{"compound": "Na3Li3TePo2", "space_group": "Imm2", "method": "optB88-vdW", "ΔH_mix relative to Na6TePo2 (Immm) and Li6TePo2 (Immm) [meV/atom]": 42.68}
{"compound": "Na5LiTePo2", "space_group": "Imm2", "method": "optB86b-vdW", "remark": "doubtful: it includes the strain energy of another functional's geometry", "ΔH_mix relative to Na6TePo2 (Immm) and Li6TePo2 (Immm) [meV/atom]": 17.50}